Simulation summary

According to r²SCAN+D3(BJ), tetragonal BrH in I4mm, tetragonal has a density of 2.851 g/cm^3, an avg. NN distance rNN of 1.426 angstrom, a lattice parameter c of 5.535 angstrom and a shortest H–X distance (X any atom) of 1.426 angstrom. In the lab, BrH (cubic, Fm-3m) shows a density of 2.78 g/cm³ (100 K). According to r²SCAN, CuAu-ordered Ga₀.₅Al₀.₅N has a density of 4.745 g/cm^3, an avg. NN distance rNN of 1.906 angstrom, an a-axis length of 3.140 angstrom, a lattice parameter c of 4.425 angstrom and a shortest Ga–X distance (X any atom) of 1.951 angstrom. According to GGA-PBE, trigonal AlGa₅P₆ in P3m1, trigonal has a density of 3.724 g/cm^3, an avg. NN distance rNN of 2.383 angstrom, an a-axis length of 3.894 angstrom, a lattice parameter c of 19.06 angstrom and a mean distance d_avg of the 4 nearest atoms from the P site of 2.384 angstrom. According to GGA-PBEsol, HfZr2TiN4 in Cccm has a density of 8.692 g/cm^3, an avg. NN distance rNN of 2.204 angstrom, an a-axis length of 6.313 angstrom, a cell length b of 8.913 angstrom and a lattice parameter c of 6.313 angstrom.